Simulation summary

[DFT (PBEsol)] UReO₆ (P4/mmm, No. 123): cell volume per atom = 15.5 Å³ per atom
[PBEsol+D3] Ca₆Si₂SO (C2/m, No. 12): cell volume per atom = 23.2 Å³ per atom
[r2SCAN+D3(BJ)-ATM] Cu₅In (P6̄2m, No. 189): cell volume per atom = 12.9 Å³ per atom
[SevenNet-l3i5 (machine-learned potential)] Pb₄Cd₃TeS₂Se₄ (Cm, No. 8): cell volume per atom = 28.0 Å³ per atom
[DFT (PBEsol)] Hf4RhIn (P4/mmm): cell volume per atom = 19.9 Å³ per atom
[MACE-MPA-0 (machine-learned potential)] La₂Pd₂Te (P4/mbm, No. 127): cell volume per atom = 25.7 Å³ per atom
[SevenNet-0+D3(BJ) (machine-learned potential)] ZnHfN₂ (Fdd2, No. 43): cell volume per atom = 13.7 Å³ per atom
[DFT (r2SCAN)] V₃CuAg (Fmm2, No. 42): cell volume per atom = 13.7 Å³ per atom
[SevenNet-l3i5 (machine-learned potential)] MgBeSe₂ (P3m1, No. 156): cell volume per atom = 22.1 Å³ per atom
[DFT (PBEsol)] ordered AmAs₀.₅P₀.₅ (P4/mmm, No. 123): cell volume per atom = 23.5 Å³ per atom
[DFT (r2SCAN)] WCo2Pt (P4/mmm): cell volume per atom = 12.7 Å³ per atom
[DFT (PBEsol)] Zr₆Ti₃VAg₂ (I4mm, No. 107): cell volume per atom = 19.1 Å³ per atom
[DFT (PBEsol)] Sr₂Ti₂AsSbOF₂ (I4mm, No. 107): cell volume per atom = 18.1 Å³ per atom
[MACE-MPA-0+D3(BJ) (machine-learned potential)] AlSiCN (P3m1, No. 156): cell volume per atom = 10.4 Å³ per atom
[DFT (PBEsol)] MgZn₂HgSTe₃ (Pm, No. 6): cell volume per atom = 28.4 Å³ per atom
[PET-OMAD-S (machine-learned potential)] InSbSe2 (R-3m): cell volume per atom = 26.2 Å³ per atom